orthorhombic ZrCoGe (space group Pnma) (+1% (001) biaxial strain, out-of-plane dimension fixed) was studied in MACE-MPA-0 (machine-learned potential), where its strain energy equals 3.531 meV/atom and its half-trace of the in-plane stress tensor (compression negative) equals 3.537 GPa.
Within rev-vdW-DF2, trigonal V₂TiS₄Se₂ (space group P3m1) is found to have a ρ of 4.228 g/cm^3, a mean nearest-neighbor separation of 2.427 Å, an a of 3.256 Å, a c-axis lattice parameter of 18.65 Å and an average distance from the Ti site to its 6 nearest neighbors of 2.526 Å.
Within SevenNet-0 (machine-learned potential), orthorhombic Cs₄AuH₃ (space group Fmmm) is found to have an atomic volume of 38 Å³/atom.
orthorhombic Ga₇N₃As₃Sb (space group Imm2) (-1% [100] uniaxial strain) was studied in SOGGA11, where its strain energy equals 0.255 meV/atom and its stress along the uniaxial loading direction (positive for tension) equals -1.023 GPa.
Within TASK, trigonal In₆P₃NSb₂ (space group P3m1) is found to have a calculated electronic band gap of 0.0 eV.
cubic CsBaP (space group F-43m) was studied in DFT-PBEsol, where its enthalpy of formation equals -0.6 eV atom⁻¹.
RuAuNi4Si6 (space group Pmm2) was studied in WC, where its calculated electronic band gap equals 0.0 eV.
Within DFT-HSE06, tetragonal LaNi₂S₄ (space group I4₁/a) (spin-polarized, FM) is found to have a magnetic moment per atom of 0.1 μB/atom.
Within MACE-MPA-0 (machine-learned potential), IrPtPdSi3 (space group P4mm) (remark: doubtful: it relaxed to a cell whose proportions differ from the given one's by over 8%) is found to have a wavenumber of the lowest-lying optical phonon at the Brillouin zone centre (negative if imaginary) of -52.68 cm-1.
Within DFT-HSE06, orthorhombic La₃Pt₂Ge₂ (space group Immm) is found to have an enthalpy of formation of -1.1 eV atom⁻¹.
monoclinic Al₂Ga₄SbPAs₄ (space group Cm) was studied in DFT-PBEsol, where its average electron effective mass equals 0.06 m0.
trigonal In₂Fe₂STe₃ (space group P3m1) was studied in rev-vdW-DF2, where its magnetic moment per atom equals 0.4 μB/atom.